Formula	Symmetry	Case	Method	Result
Au3GaSn(0 1 0) surface	No. 11	4.2 Å film	HSE12s+SOC	work function 4.51 eV
Ta2WCo9(0001) surface	No. 164	6.2 Å film	PBEsol	mean distance to the nearest neighbour 2.481 Å; distance between the film's outermost nuclei 4.065 Å; shortest distance between two atoms 2.476 Å